Simulation summary

Sr2CaPtO6 (P21/c, #14) | r2SCAN | shear modulus: 51.8 GPa | Young's modulus: 136 GPa | Poisson ratio: 0.32 | density: 6.09 g/cm³ | hydrostatic bulk modulus: 123 GPa | universal anisotropy index: 0.42
La2GaAl7 (P4mm) | r2SCAN | shear modulus: 32.9 GPa | Young's modulus: 86.1 GPa | Poisson ratio: 0.31 | density: 4.25 g/cm³ | hydrostatic bulk modulus: 73.9 GPa | universal anisotropy index: 0.39
Zn2Br3Cl (Pmm2) | r2SCAN+rVV10 | shear modulus: 10.1 GPa | Young's modulus: 25.9 GPa | Poisson ratio: 0.28 | density: 4.18 g/cm³ | hydrostatic bulk modulus: 18.1 GPa | universal anisotropy index: 2.9
YZr2N3 (I4/mmm) | r2SCAN | shear modulus: 159 GPa | Young's modulus: 386 GPa | Poisson ratio: 0.22 | density: 6.77 g/cm³ | hydrostatic bulk modulus: 226 GPa | universal anisotropy index: 0.08
Ag3GeSe2S2 (C2, #5) | r2SCAN | shear modulus: 12.0 GPa | Young's modulus: 33.5 GPa | Poisson ratio: 0.40 | density: 5.36 g/cm³ | hydrostatic bulk modulus: 56.5 GPa | universal anisotropy index: 1.4
ScHfZrAl (Pmmm, #47) | r2SCAN | shear modulus: 53.1 GPa | Young's modulus: 134 GPa | Poisson ratio: 0.26 | density: 6.86 g/cm³ | hydrostatic bulk modulus: 92.2 GPa | universal anisotropy index: 0.32
Zr4In3Al (P4/mmm) | r2SCAN | shear modulus: 55.1 GPa | Young's modulus: 140 GPa | Poisson ratio: 0.27 | density: 7.19 g/cm³ | hydrostatic bulk modulus: 103 GPa | universal anisotropy index: 0.83
Rh3Ir5 (P4/mmm) | r2SCAN | shear modulus: 209 GPa | Young's modulus: 521 GPa | Poisson ratio: 0.25 | density: 18.8 g/cm³ | hydrostatic bulk modulus: 341 GPa | universal anisotropy index: 0.18
Sc3Pt2Ga (P4/mmm, #123) | r2SCAN | shear modulus: 47.8 GPa | Young's modulus: 127 GPa | Poisson ratio: 0.33 | density: 9.15 g/cm³ | hydrostatic bulk modulus: 120 GPa | universal anisotropy index: 0.68
NdAg2Ge2 (I4/mmm, #139) | r2SCAN | shear modulus: 47.8 GPa | Young's modulus: 122 GPa | Poisson ratio: 0.28 | density: 8.27 g/cm³ | hydrostatic bulk modulus: 91.0 GPa | universal anisotropy index: 0.14
LaPd6Al (P4/mmm, #123) | r2SCAN | shear modulus: 39.7 GPa | Young's modulus: 109 GPa | Poisson ratio: 0.37 | density: 10.1 g/cm³ | hydrostatic bulk modulus: 138 GPa | universal anisotropy index: 0.60
ZrNi2Zn (Fm-3m) | r2SCAN | shear modulus: 44.1 GPa | Young's modulus: 121 GPa | Poisson ratio: 0.37 | density: 8.22 g/cm³ | hydrostatic bulk modulus: 160 GPa | universal anisotropy index: 0.56